{"formula": "Q³ α-cristobalite SiO2(101) surface (4.9 SiOH nm⁻²)", "case": "band of the Si-O stretch of OH bonded to Si (mixed with the motion of the slab's own bonds; 5 modes per cell) at the reacting site after the step O-HfCl3* + Me2NNH2 → O-HfCl2(NHNMe2)* + HCl (earlier: HfCl4 binds at O-H and loses Cl as HCl), A_cell = 1.6 nm²", "xc": "r2SCAN+rVV10", "remark": "not checked against measurements; the product may have lower forms", "integrated IR absorption intensity per cell, polarised along the surface normal [km/mol]": 100}